DFT results

Formula	Space group	Theory	Result
C6H3Ag2ClO4S	P21/c	r2SCAN+rVV10	density-of-states mass md* for holes 7.7 mₑ; effective valence band density of states (300 K) 5.3e+20 per cm³; VB1–VB2 splitting 0.00 eV
PbGa2I2Br2	C2/m, No. 12	r2SCAN+rVV10	density-of-states mass md* for holes 1.9 mₑ; effective valence band density of states (300 K) 6.6e+19 per cm³; VB1–VB2 splitting 0.29 eV
AgBSe2	P-1	r2SCAN+rVV10	density-of-states mass md* for holes 3.2 mₑ; effective valence band density of states (300 K) 1.4e+20 per cm³; VB1–VB2 splitting 0.22 eV
C6H14CuN2O6	P21, No. 4	r2SCAN+rVV10	density-of-states mass md* for holes 7.5 mₑ; effective valence band density of states (300 K) 5.1e+20 per cm³; VB1–VB2 splitting in the spin channel of the VBM 0.15 eV
PbAlBrCl4	C2/m	r2SCAN+rVV10	density-of-states mass md* for holes 3.4 mₑ; effective valence band density of states (300 K) 1.6e+20 per cm³; VB1–VB2 splitting 0.18 eV
Zn2(O2)F4	Cm, No. 8	r2SCAN+rVV10	density-of-states mass md* for holes 13 mₑ; effective valence band density of states (300 K) 1.2e+21 per cm³; VB1–VB2 splitting in the spin channel of the VBM 0.14 eV
CuTe2Br	P21/c, No. 14	r2SCAN+rVV10	density-of-states mass md* for holes 3.9 mₑ; effective valence band density of states (300 K) 1.9e+20 per cm³; VB1–VB2 splitting 0.00 eV
Tl3CuO2	Pnnm, No. 58	r2SCAN+rVV10	density-of-states mass md* for holes 0.65 mₑ; effective valence band density of states (300 K) 1.3e+19 per cm³; VB1–VB2 splitting 0.28 eV
Na2PoO2(OH)4	C2/c, No. 15	r2SCAN+rVV10	density-of-states mass md* for holes 18 mₑ; effective valence band density of states (300 K) 1.9e+21 per cm³; VB1–VB2 splitting 0.00 eV
Co(SCN)2	C2/m	r2SCAN+rVV10	density-of-states mass md* for holes 3.8 mₑ; effective valence band density of states (300 K) 1.8e+20 per cm³; VB1–VB2 splitting in the spin channel of the VBM 0.10 eV
InSe3	P1	r2SCAN+rVV10	density-of-states mass md* for holes 3.7 mₑ; effective valence band density of states (300 K) 1.8e+20 per cm³; VB1–VB2 splitting 0.33 eV
Ca(OH)Cl·4H2O	P-1, No. 2	r2SCAN+rVV10	density-of-states mass md* for holes 10 mₑ; effective valence band density of states (300 K) 8.3e+20 per cm³; VB1–VB2 splitting 0.05 eV
PbS2O3	Pbca	r2SCAN+rVV10	density-of-states mass md* for holes 9.4 mₑ; effective valence band density of states (300 K) 7.3e+20 per cm³; VB1–VB2 splitting 0.00 eV
C10H8MnN6O4S2	P-1, No. 2	r2SCAN+rVV10	density-of-states mass md* for holes 10 mₑ; effective valence band density of states (300 K) 8.3e+20 per cm³; VB1–VB2 splitting in the spin channel of the VBM 0.27 eV
Ba(OH)2·H2O	Pmc21, No. 26	r2SCAN+rVV10	density-of-states mass md* for holes 6.1 mₑ; effective valence band density of states (300 K) 3.8e+20 per cm³; VB1–VB2 splitting 0.02 eV
CdZnCl4	C2/m, No. 12	r2SCAN+rVV10	density-of-states mass md* for holes 10 mₑ; effective valence band density of states (300 K) 8.1e+20 per cm³; VB1–VB2 splitting 0.00 eV